Calculated properties

MgO (100) (Fm-3m) on top of LaOS (110) (Cmce), fit 2 by r2SCAN+rVV10 => ideal work of separation (W_sep) 0.559 J m-2, shortest interfacial contact distance 2.56 Å, interface dipole (ID) -0.226 eV
WB (001) (I4_1/amd) on top of C (0001) (P6_3/mmc) by r2SCAN+rVV10 => ideal work of separation (W_sep) 0.489 J m-2, shortest interfacial contact distance 3.24 Å, contact potential difference V_CPD 0.397 eV
Ga (111) (Cmce) on top of CaS (100) (Fm-3m) by r2SCAN+rVV10 (remark: this method failed a lab check: work of separation) => ideal work of separation (W_sep) 0.718 J m-2
Pnma YScO3(100) on Amm2 BaTiO3(010), fit 2 by r2SCAN+rVV10 => ideal work of separation (W_sep) 2.54 J m-2, shortest interfacial contact distance 2.05 Å, interface dipole (ID) 0.0473 eV
P63/mmc Zr(10-10) on Fm-3m LuS(100), fit 2 by r2SCAN+rVV10 => ideal work of separation (W_sep) 2.18 J m-2, shortest interfacial contact distance 2.58 Å, contact potential difference V_CPD 1.41 eV
KZnF3 (100) (Pm-3m) on top of GaAs (100) (F-43m), fit 2 by r2SCAN+rVV10 => ideal work of separation (W_sep) 0.881 J m-2, shortest interfacial contact distance 1.94 Å, interface dipole (ID) 0.207 eV
Fddd SrN6(113) on I-42d CuGaSe2(101) by r2SCAN+rVV10 => ideal work of separation (W_sep) 0.553 J m-2, shortest interfacial contact distance 2.08 Å, interface dipole (ID) -1.24 eV
Ti3AlN (100) (Pm-3m) on top of SnO2 (100) (P4_2/mnm), fit 3 by r2SCAN+rVV10 (remark: this method failed a lab check: work of separation) => ideal work of separation (W_sep) 3.86 J m-2